Calculated properties

Q: What does r2SCAN give for an O atom (bonded to 4 In; 3.27 Å from the defect) at an O vacancy (charge 0; the missing O was bonded to 2 In and 2 Zn; nearest metals In at 1.4 Å, Zn at 2.0 Å, Zn at 2.0 Å, Zn at 3.3 Å and Ga at 3.3 Å) in amorphous InGaZnO4 (cooled at 270 K/ps) (remark: not checked against measurements; a learned potential made the glass; the structure isn't a minimum in HSE06; includes a lasting rearrangement of the glass; with the core hole its sign may differ)?
A: The initial-state O 1s core-level shift (CLS) from the mean O binding energy in the defect-free film is 0.21 eV and the change in the atom's initial-state O 1s binding energy on introducing the defect is 0.08 eV.